Calculated properties

crystal	space group	case	method	remark	result	experiment
Th2O(PO4)2	Cmce, orthorhombic	-	r2SCAN+rVV10	-	formation energy per atom -3.30 eV per atom	-
PbSO4	Cmcm, orthorhombic	-	GGA-PBE	-	formation energy per atom -1.44 eV per atom	PbSO4 (anglesite, Pnma): formation enthalpy = -919.94 kJ/mol, or -1.5891 eV/atom (298 K)
Rb3Fe2Br2Cl7	Cm	-	r2SCAN+U+rVV10	-	ρ_calc 3.38 g cm⁻³; energy relative to competing phases -22 meV/atom	-
Cs2PtTe2	Cmcm	-	optB86b-vdW	-	mean atomic volume 37.6 Å³/atom	-
alpha-NaFeO2-type SrHfN2	-	-	r2SCAN meta-GGA	-	computed electronic band gap 0.63 eV	-
Cu2GaI5 (copper gallium iodide)	C2, monoclinic	-	HSE06+D3	-	computed electronic band gap 2.47 eV	-
DyPtCuGe2 (dysprosium platinum copper germanide)	P4/nmm, tetragonal	-	GGA-PBE	4f moments left out	total magnetic moment per atom 0.00 μ_B/atom	-
LiTlPo	P63mc, hexagonal	-	r2SCAN+rVV10	-	formation energy per atom -0.56 eV per atom	-
W5BP2	I4/mcm, tetragonal	-	r2SCAN meta-GGA	-	mean atomic volume 13.3 Å³/atom	-
Ra2SeBr2	P-3m1, trigonal	-	r2SCAN+rVV10	-	formation energy per atom -2.34 eV per atom	-
BaLa2ThSe6	Pmc21	-	G0W0 with spin-orbit coupling	-	computed electronic band gap 1.98 eV	-
KCoF3 (potassium cobalt fluoride)	P4/mmm, tetragonal	-	GGA-PBE	-	total magnetic moment per atom 0.00 μ_B/atom	-
Ti3Ru2Rh2Sn4	R-3m	-	r2SCAN meta-GGA	-	formation energy per atom -0.52 eV per atom	-
Mo3NiB3 (molybdenum nickel boride)	Cmcm, orthorhombic	-	GGA-PBE	-	total magnetic moment per atom 0.00 μ_B/atom	-
CaH2	Cmce	-	GGA-PBE	-	ρ_calc 1.84 g cm⁻³; cohesive energy of the solid 2.61 eV per atom; density of states at the Fermi level 0.01 per eV per atom	CaH2 (Pnma): density = 1.902 g/cm³ (298 K), cohesive energy = 2.75 eV per atom
Cr3Si-type Mo3Al	-	-	GGA-PBE	-	formation energy per atom -0.23 eV per atom	-
Pb2HfTiO6 (lead hafnium titanium oxide)	P4mm, tetragonal	-	r2SCANh	-	formation energy per atom -2.64 eV per atom	-
CsPt3Tl intermetallic	Pmmn, orthorhombic	-	r2SCAN meta-GGA	-	total magnetic moment per atom 0.00 μ_B/atom	-
Ta4SiTe4	I4/mmm, tetragonal	-	r2SCAN+rVV10	-	formation energy per atom -0.54 eV per atom	-
Zr5MnTl3 intermetallic	P63/mcm, hexagonal	transition: Néel	PBE force theorem, mean field	-	mean-field Néel temperature from the magnetic force theorem 180 K	-
Bi2InS4Cl	C2/m, monoclinic	-	r2SCAN+rVV10	-	ρ_calc 6.22 g cm⁻³; energy relative to competing phases -18 meV/atom; cohesive energy of the solid 3.37 eV per atom	-
Rb2Sc2SnSe5 (rubidium scandium tin selenide)	P21/m, monoclinic	compare: mixture	LDA against the same mixture	-	formation energy with respect to competing phases (LDA) 44 meV/atom	-
CaIrO4 (calcium iridium oxide)	P21/c, monoclinic	-	r2SCAN meta-GGA	-	spin polarisation of the current along its most favourable direction 0.0 %; maximal altermagnetic spin-splitting energy 0.00 eV; avg. altermagnetic splitting ΔE_avg 0.000 eV; E(lowest non-altermagnetic order) − E(lowest altermagnetic order) -12.7 meV per magnetic atom	-
MnTi2I6 (manganese titanium iodide)	P-31m, trigonal	double counting: following, kelvin: 600	PBEsol+DMFT at 600 K, paramagnetic	-	largest dynamically screened local magnetic moment along a single axis in the paramagnetic phase (DMFT) 4.9 Bohr magnetons; maximum instantaneous local moment along a single axis (DMFT) 4.88 Bohr magnetons	-
HfCrGe	I4/mmm	-	r2SCAN meta-GGA	-	mean atomic volume 16.8 Å³/atom	-
NaCo3Ru4O12	Im-3	-	r2SCAN meta-GGA	-	mean atomic volume 10.1 Å³/atom	-
USiB	P63/mmc, hexagonal	no spin	r2SCAN meta-GGA	-	formation energy per atom -0.33 eV per atom	-
Mg2P	Cmcm	-	a learned potential, on a structure that the potential relaxed and DFT didn't	-	equilibrium volume V0 from ML force field relaxation only (no DFT relaxation) 21.19 Å³/atom; MLIP formation energy (MLIP-relaxed structure, no DFT relaxation) -0.552 eV per atom; MLIP energy above competing phases (MLIP-relaxed structure, no DFT relaxation) 129 meV/atom	-
Na3PSe4	P-421c, tetragonal	-	DD-r2SCANH with spin-orbit coupling	-	computed electronic band gap 2.74 eV	-
rock-salt AgCl	Fm-3m	-	DD-r2SCANH with spin-orbit coupling	-	computed electronic band gap 3.17 eV	band gap = 3.2 eV (rock-salt, 300 K, indirect)
KBa2GdS4 (potassium barium gadolinium sulfide)	I-42m, tetragonal	-	r2SCAN meta-GGA	-	formation energy per atom -2.04 eV per atom	-
Co3Al3Si4	Im-3m	-	GGA-PBE	-	formation energy per atom -0.45 eV per atom	-